Formula & Case & Method & Remark & In 3d BE shift vs. mean In BE of the defect-free film [eV] \\
\hline
amorphous InGaZnO4 of low density (5.53 g/cm³) & In atom (neighbours O at 2.03, 2.05, 2.07 and 2.13 Å; nearest metal Zn at 3.11 Å; 2.36 Å from the defect) at an O vacancy (charge +2; the missing O was bonded to 2 In and 1 Ga; nearest metals In at 2.4 Å, In at 2.5 Å, Ga at 2.9 Å, Ga at 3.0 Å and Zn at 3.1 Å) & LAK ΔSCF on r²SCAN geometries & not checked against measurements; a learned potential made the glass; without the cell's charged background, about 0.2 eV higher per unit of positive charge & 0.70 \\
In$_2$O$_3$ (amorphous) & In atom (neighbours O at 2.04, 2.08, 2.19, 2.19 and 2.33 Å; nearest metal In at 3.17 Å; 2.91 Å from the defect) at interstitial H (charge +1; as a hydroxyl; nearest metals In at 2.6 Å, In at 2.8 Å, In at 2.9 Å, In at 3.2 Å and In at 3.3 Å) & r²SCAN ΔSCF & not checked against measurements; a learned potential made the glass; without the cell's charged background, about 0.2 eV higher per unit of positive charge & 0.06 \\